Pb2GeO4 (I4/mmm)
functional: r²SCAN
calculated band gap: 1.80 eV

Fe7Pd2 (P-3m1)
functional: GGA-PBEsol
electronic density of states near the Fermi level (within about 0.2 eV): 0.966 states/eV per atom
spin polarisation of the electronic states near the Fermi level: -69.63 %
largest on-site spin moment: 2.776 Bohr magnetons
magnetocrystalline anisotropy K per atom (K > 0 for an easy axis): -0.017 meV atom⁻¹
MAE density (easy axis if positive): -0.222 MJ/m³
orbital moment of the most magnetic element: 0.052 Bohr magnetons

Ba3Fe3Si2TaO14 (P321), spins parallel
functional: SOGGA
remark: doubtful: the cell isn't fully relaxed
net magnetization: 0.65 μB/atom

NaAu2As (Cmcm)
functional: SCAN
calculated band gap: 0.00 eV

Ca2CdPSb (Cmc2_1), -0.5% [100] uniaxial strain
functional: HSE06
calculated direct band gap: 1.386 eV

K2TeBr4I2 (C2/m)
functional: PET-MAD-S 1.6+D3(BJ) (machine-learned potential)
volume: 36.2 Å^3/atom

ZnAl2GeO6 (P-3m1), at the lattice parameters of ZnGa2GeO6
functional: rev-vdW-DF2
bulk modulus B: 58 GPa

YNi4B (P6/mmm)
functional: r²SCAN
a: 4.950 angstrom
c-axis lattice parameter: 6.880 angstrom
theoretical density: 7.608 g/cm3
average nearest-neighbor distance ⟨d_NN⟩: 2.236 angstrom
shortest B–neighbor distance in the first coordination shell: 2.023 angstrom
longest center-to-vertex distance in the B coordination polyhedron: 2.023 angstrom